compound, symmetry, case, method, remark, result
AuPb2I7, "P-1, No. 2", -, HSE06 with spin–orbit coupling, -, undoped carriers of each sign (600 K) 1.5e+15 per cm³; undoped carriers of each sign (900 K) 1.7e+17 per cm³
Ir2SrB2, "Fddd, No. 70", n-type conduction, r2SCAN with spin–orbit coupling, "The undoped crystal's own electrons and holes change the coefficient by 10 μV/K or more up to 10²¹ per cm³ at 300 K, up to 10²¹ at 600 K and up to 10²¹ at 900 K, and the second set's often at heavier doping and lower temperature too. Those values, of which some even have their sign reversed, hang on the overlap, and on giving electrons and holes the same relaxation time. r2SCAN can close a real gap. HSE06 gives these bands no gap", Seebeck coefficient at 300 K (doping 1e+18 per cm³) 17 μV/K; Seebeck coefficient at 300 K (doping 1e+19 per cm³) 17 μV/K; Seebeck coefficient at 300 K (doping 1e+20 per cm³) 16 μV/K; Seebeck coefficient at 300 K (doping 1e+21 per cm³) 10 μV/K
Sc4GeTe3, Cmmm, -, PBEsol with spin–orbit coupling, -, resistivity rise at 300 K 0.36 % per K; resistivity at 77 K 4.9 μΩ cm; resistivity of 8nm wire along best of three axes at 300 K 47 μΩ cm; current weighted mean free path at 300 K 6.6 nm; Drude lifetime at 300 K 13 fs; electronic thermal conductivity by Wiedemann Franz at 300 K 23 W/(m K)
TbCs3F6, "Fm-3m, No. 225", n-type conduction, r2SCAN with spin–orbit coupling, -, highest power factor over relaxation time (300 K) 2.9 ×10¹⁰ W/(m K² s); highest power factor over relaxation time (600 K) 8.0 ×10¹⁰ W/(m K² s); highest power factor over relaxation time (900 K) 14 ×10¹⁰ W/(m K² s)
SnCdTl2Te4, "I-42m, No. 121", -, r2SCAN meta-GGA, -, powder d 71.4 pm/V; largest d with pump and harmonic polarised alike 97.6 pm/V; Miller ratio 0.058 pm/V
Hg3Yb, "P63/mmc, No. 194", -, r2SCAN meta-GGA, -, rms displacement along one axis at 298 K (Yb) 0.133 Å; rms displacement along one axis at 298 K (Hg) 0.140 Å
ZrU2S5, "Pnma, No. 62", temperature: 300 K, r2SCAN meta-GGA, -, cubic forces at classical thermal displacements percent of harmonic 17; four phonon percent of heat carrying phonons scattering 4; tunnelling percent of conductivity 7
benitoite-type MgKP3O9, -, n-type conduction, HSE06 with spin–orbit coupling, -, highest power factor over relaxation time (300 K) 3.0 ×10¹⁰ W/(m K² s); highest power factor over relaxation time (600 K) 8.4 ×10¹⁰ W/(m K² s); highest power factor over relaxation time (900 K) 16 ×10¹⁰ W/(m K² s)
CoSb2O4, "P42/m, No. 84", temperature: 600 K, r2SCAN+U, -, median free path (heat carriers) 4.8 nm; median speed (heat carriers) 1.8 km/s; median lifetime (heat carriers) 2.8 ps
Bi2SrO4, "C2/m, No. 12", n-type conduction, r2SCAN with spin–orbit coupling, -, Seebeck coefficient at 300 K (doping 1e+18 per cm³) -531 μV/K; Seebeck coefficient at 300 K (doping 1e+19 per cm³) -334 μV/K; Seebeck coefficient at 300 K (doping 1e+20 per cm³) -150 μV/K; Seebeck coefficient at 300 K (doping 1e+21 per cm³) -25 μV/K
CoCuO3, "R-3, No. 148", -, r2SCAN+U and HSE06, -, strongest infrared line 560 cm-1; strongest infrared line's intensity 495 km/mol; total infrared intensity 1698 km/mol; highest polar longitudinal frequency 622 cm-1
VSbP2O8, "P21/m, No. 11", temperature: 600 K, r2SCAN+U, -, lattice thermal conductivity (a) 1.6 W/(m K); lattice thermal conductivity (b) 2.0 W/(m K); lattice thermal conductivity (c) 2.0 W/(m K)
W2MgO6, "Pmn21, No. 31", -, r2SCAN+U, without LO-TO splitting, highest zone-center phonon 864 cm-1
Ba2ZnHfS5, Cmc21, -, r2SCAN+rVV10, -, mean on site force constant (Ba) 85 N/m; mean on site force constant (Zn) 105 N/m; mean on site force constant (Hf) 157 N/m; mean on site force constant (S) 111 N/m
Bi2MgCa2, "Cmc21, No. 36", -, r2SCAN+rVV10 and r2SCAN, -, largest shear thickness coupling k2 19.0 %; largest clamped film e31f 1.28 C/m²; largest harvesting figure 7.0 GPa
barium tetratitanate, "Pmmn, No. 59", free holes, HSE06 with spin–orbit coupling, "The holes are so heavy that they may hop rather than move in bands, which the calculation assumes", Seebeck coefficient at 900 K (doping 1e+18 per cm³) 865 μV/K; Seebeck coefficient at 900 K (doping 1e+19 per cm³) 666 μV/K; Seebeck coefficient at 900 K (doping 1e+20 per cm³) 468 μV/K; Seebeck coefficient at 900 K (doping 1e+21 per cm³) 270 μV/K